Simulation summary

Cs4TeS5 (P1) by r2SCAN → formation energy -1.0 eV per atom
BaRhSi3 (I4mm) by r2SCAN → share of sunlight that a flat surface absorbs 39 %, plasmonic quality −ε1/ε2 at 633 nm 0.60, reflectance at 633 nm 59 %, transmittance of daylight through a film 10 nm thick 38 %, contrast of the reflectance between polarisations at 633 nm 31 points, mean ε2 of the transitions between bands from 800 to 2500 nm 50.5
Li2CoH4 (I4/mmm) by PBEsol → product of λ and the phonons' mean square energy 824 meV², logarithmic mean energy of the phonons that couple 65.6 meV
Ca2TiGeO6 (R-3), window: 700 1400 by PBEsol → strongest Raman line between 700 and 1400 cm⁻¹ 812 cm⁻¹, scattering efficiency of the strongest Raman line between 700 and 1400 cm⁻¹ 52.0 10⁻⁹ per cm and steradian, scattering efficiency of all the Raman lines between 700 and 1400 cm⁻¹, longitudinal ones aside 52.0 10⁻⁹ per cm and steradian, share of the strongest Raman line between 700 and 1400 cm⁻¹ in the spectrum's area 9 %, highest vibration at Γ, without the longitudinal shift 812 cm⁻¹
LiInBr4 (I-4) by G0W0 with spin-orbit coupling → theoretical band gap 5.3 eV
TaMoSe4 (Cm) by r²SCAN+rVV10 → density 7.72 g/cm³, energy above competing phases 14 meV/atom, cohesive energy 5.03 eV/atom, states at Fermi level 0.45 per eV per atom
Pm2GeBr2 (R-3m) by optB86b-vdW → volume 30 Å³ per atom
PbPtI6 (C2/c) by r²SCAN+rVV10 → formation energy -0.4 eV per atom